formula; system; method; remark; result
rutile (TiO₂); Mg(Ti)-V(O) pair, charge +1, spin 1/2, about C1 symmetry, nucleus: Ti with 6 O at 1.82 to 2.24 Å, 2.24 Å from the atom with the most spin; r²SCAN on HSE06 geometries; this charge is never the stable one; "quadrupole coupling eQVzz/h of ⁴⁷Ti -21.4 MHz; net spin on the atom (in its Voronoi cell) -0.015 electrons"
baddeleyite-type HfO₂; Ba(Hf)-Ti(Hf) pair, charge -3, spin 1/2, about C1 symmetry, nucleus: Ti with 6 O at 1.83 to 2.24 Å, part of the defect and with the most spin; DD-PBE0 on HSE06 geometries; "not checked against measurements; the sign means little, as η is near 1"; quadrupole coupling eQVzz/h of ⁴⁷Ti 20.0 MHz